DFT results

amorphous SiO2 surface with 4.1 OH groups per nm², band of the bend of OH bonded to Si (the highest in wavenumber of 3 such; one mode per cell), A_cell = 1.5 nm² | GGA-PBEsol (remark: such values missed their lab check in r2SCAN+rVV10; one small patch, and a learned potential made the glass) | harmonic vibrational frequency: 1176 cm⁻¹